Calculations on neutral V_{Ta} in hexagonal hafnium tantalum boride HfTaB4 (P6/mmm) (54-atom supercell) with r²SCAN yield an avg. 1NN radial relaxation around the defect (+ outward, − inward) of -0.050 Å and a max. displacement of host atoms of 0.057 Å. Calculations on neutral V_{W} (site 2 of 2) in orthorhombic W-Ir-Rh compound WIr2Rh (Amm2) (32-atom supercell) with r²SCAN yield an avg. 1NN radial relaxation around the defect (+ outward, − inward) of 0.003 Å and a max. displacement of host atoms of 0.040 Å. With r²SCAN, we obtain for a neutral Ir vacancy in RuIrCu2Al8 (P422) (48-atom cell) an avg. 1NN radial relaxation around the defect (+ outward, − inward) of -0.039 Å and a max. displacement of host atoms of 0.271 Å. With PBEsol, we obtain for neutral Ga_{Co} in orthorhombic Ba-Co-Ga compound BaCo2Ga3 (Cmcm) (24-atom supercell) an avg. 1NN radial relaxation around the defect (+ outward, − inward) of 0.074 Å and a max. displacement of host atoms of 0.191 Å.